Computed values

1. Al2GaNP2 [P3m1], (11-20) surface, 7.3 Å film: PBEsol average nearest-neighbor distance 2.097 Å, separation of the film's two opposite outermost atomic planes 6.303 Å, min. internuclear distance 1.810 Å
2. Ag1 Al3 Cu1 [P3m1]: PET-MAD-S 1.6 (machine-learned potential) (remark: without LO-TO splitting) highest Γ-point phonon frequency 332 cm-1
3. Al4 Cu1 Pt1 [I422], (100) face, 6.1 Å slab: PBE mean density of states in a window of roughly ±0.2 eV centred on EF 0.448 states/eV per atom
4. GaSe (gallium monoselenide), neutral point defect Ga(Se) in a sheet, 36-atom supercell: PBEsol calculated maximum gap around the Fermi energy 0.824 eV, calculated energy separation between the highest filled and lowest empty states 0.000 eV
5. Mo1 N2 Ta1 [P-3m1], (10-10) face, 5.0 Å slab: PBE surface energy 1.84 J/m^2
6. Ag6 K1 Li1 Se4 [Cm]: PET-OMAD-S (machine-learned potential) bulk modulus K 27 GPa
7. Mo1 Si2 Ti1, (100) thin film, approximately 8 Å thick, indexed in the unit cell of the ordered structure: r²SCAN mean density of states in a window of roughly ±0.2 eV centred on EF 0.664 states/eV per atom
8. Li3Bi (trilithium bismuthide) [P63/mmc], (10-11) face, 11.2 Å slab: PBEsol (remark: doubtful: it includes the strain energy of another functional's geometry) surface energy 0.66 J/m^2
9. C5 W6 [C2/m]: LDA mean density of states in a window of roughly ±0.4 eV centred on EF 0.344 states/eV per atom
10. Hg1 Pb1 Se2 [R3m]: rev-vdW-DF2 volume 33.1 Å3/atom
11. RuB2-type osmium diboride, point defect C(B), 25% C doping: PBE mean density of states in a window of roughly ±0.4 eV centred on EF 0.195 states/eV per atom
12. Mo2 Si6 Ti1 [C222]: LDA mean density of states in a window of roughly ±0.2 eV centred on EF 0.374 states/eV per atom
13. Cu1 O2 Sn1 [P4mm]: rev-vdW-DF2 lattice parameter a 3.824 Å, unit-cell parameter c 4.400 Å, ρ_calc 5.530 g/cc, average nearest-neighbor distance 2.024 Å, average layer-to-layer distance 4.400 Å
14. In6 P1 Sb5 [Pm], point defect Si(Sb) (site 4 of 5), 1 in every 10 substituted: PBEsol substitution energy E_sub 1.01 eV
15. Fe1 Mo1 Si2 [P21]: r²SCAN mean density of states in a window of roughly ±0.2 eV centred on EF 0.552 states/eV per atom, near-EF spin polarization -35.16 %, largest on-site spin moment 1.822 μ_B
16. xenotime-type lutetium(III) phosphate, neutral point defect V(O), 36-site supercell, all Δμ = 0 relative to the elemental phases: PBE (remark: doubtful: it includes the strain energy of another functional's geometry) E_f 4.59 eV